Simulation summary

| Crystal | Space group | System | Method | E_f [eV/atom] |
|---|---|---|---|---|
| Mn2VSbO6 | P21/c | - | r²SCAN+U | -2.0 |
| CuMg2InS4 | Pmn21 | - | r²SCAN+rVV10 | -1.1 |
| Mn₉Co₈ZnAl₁₈ | C2/m | - | r2SCAN | -0.4 |
| Hf3Ti2Al3 | P63/mcm | - | r2SCAN | -0.4 |
| Tm₂Hg | Pnma | - | r2SCAN | -0.5 |
| TmFe₄Si₂ | P4₂/mnm | treated as non-magnetic | r2SCAN | -0.1 |
| Al₁₀Si₂O₁₉ | Cmc2₁ | - | HSE06 | -3.0 |
| Ba₂NpNbO₆ | C2/m | - | r2SCAN | -3.2 |